First-principles data

DFT-r2SCAN predicts that ellisite (Tl3AsS3) (space group R3m, #160) has a ρ of 6.735 g cm⁻³, an average nearest-neighbor distance ⟨dNN⟩ of 2.596 Å, an a-axis lattice constant of 9.698 Å, a c-axis length of 7.121 Å and a mean S NN distance of 2.259 Å. In the lab, it shows a density of 7.1 g/cm³ (ellisite, synthetic) and a = 9.571, c = 6.989 Å (ellisite, hexagonal axes, X-ray diffraction).